## GaCd<sub>2</sub>KSe<sub>4</sub> (I-4)
PET-OMat-S (machine-learned potential) results
elastic constant C44: 6.39 GPa
Poisson's ratio (Hill average): 0.400

## ScLiTe<sub>2</sub> (P-3m1)
MACE-MPA-0 (machine-learned potential) results
elastic constant C44: 19.68 GPa
Poisson's ratio (Hill average): 0.236
longitudinal speed of sound in a polycrystal: 3.721 km/s
transverse speed of sound in a polycrystal: 2.188 km/s
elastic Debye temperature: 243.8 K

## Mo<sub>2</sub>W<sub>5</sub>Ta (I4/mmm)
PET-OMat-S (machine-learned potential) results
elastic constant C44: 102.9 GPa
Poisson's ratio (Hill average): 0.311
longitudinal speed of sound in a polycrystal: 5.089 km/s
transverse speed of sound in a polycrystal: 2.663 km/s
elastic Debye temperature: 349.9 K

## Al<sub>3</sub>GaN<sub>2</sub>P<sub>2</sub> (P3m1)
MACE-MPA-0 (machine-learned potential) results
elastic constant C44: 39.37 GPa
Poisson's ratio (Hill average): 0.309
Vickers hardness (empirical estimate): 6.533 GPa
longitudinal speed of sound in a polycrystal: 6.982 km/s
transverse speed of sound in a polycrystal: 3.670 km/s
elastic Debye temperature: 489.6 K

## ZnSrBa (P4/mmm)
PET-MAD-S 1.6 (machine-learned potential) results
elastic constant C44: 10.42 GPa
Poisson's ratio (Hill average): 0.223
longitudinal speed of sound in a polycrystal: 2.758 km/s
transverse speed of sound in a polycrystal: 1.646 km/s
elastic Debye temperature: 158.2 K

## GaRh<sub>6</sub>Hf (P4/mmm)
PET-OMat-S (machine-learned potential) results
elastic constant C44: 126.7 GPa
Poisson's ratio (Hill average): 0.326
longitudinal speed of sound in a polycrystal: 5.090 km/s
transverse speed of sound in a polycrystal: 2.586 km/s
elastic Debye temperature: 351.6 K

## Cu<sub>2</sub>MgSiS<sub>4</sub> (I-42m)
PET-OMAD-S (machine-learned potential) results
elastic constant C44: 39.75 GPa
Poisson's ratio (Hill average): 0.340
longitudinal speed of sound in a polycrystal: 5.839 km/s
transverse speed of sound in a polycrystal: 2.875 km/s
elastic Debye temperature: 365.1 K

## platinum(II) oxide (P4<sub>2</sub>/mmc)
r2SCAN meta-GGA results
elastic constant C44: 39.63 GPa
Poisson's ratio (Hill average): 0.404
longitudinal speed of sound in a polycrystal: 4.455 km/s
transverse speed of sound in a polycrystal: 1.789 km/s
elastic Debye temperature: 256.8 K